Simulation summary

Q: What does r²SCAN+U+rVV10 give for FeC6O4Cl2·3H2O [C2/c] (remark: without LO-TO splitting)?
A: The maximum zone-center phonon frequency (no LO-TO splitting) is 3662 cm^-1.

Task: estimate the r²SCAN+rVV10 result for monoclinic AsP3 [Cm] (remark: without LO-TO splitting).
Answer: maximum zone-center phonon frequency (no LO-TO splitting) 501 cm^-1